{"formula": "ordered CdSe0.75Te0.25", "sg": "R-3m", "xc": "HSE06", "D(E) averaged from about 0.2 eV below to about 0.2 eV above EF [states/eV per atom]": 0.106}
{"formula": "Be3ZnSe4", "sg": "P-43m", "xc": "DD-RSH-CAM", "computed smallest direct gap [eV]": 4.026}
{"formula": "In2Ga3AlAs6", "sg": "Pmm2", "xc": "r2SCAN", "formation energy from the elements [eV atom⁻¹]": -0.44}
{"formula": "AuTlI4", "sg": "C2/m", "xc": "r2SCAN+rVV10", "a-axis length [Å]": 8.090, "lattice parameter b [Å]": 13.94, "lattice parameter c [Å]": 4.411, "mass density [g/cm3]": 6.421, "mean nearest-neighbor separation [Å]": 2.807, "average I nearest-neighbor distance [Å]": 2.655}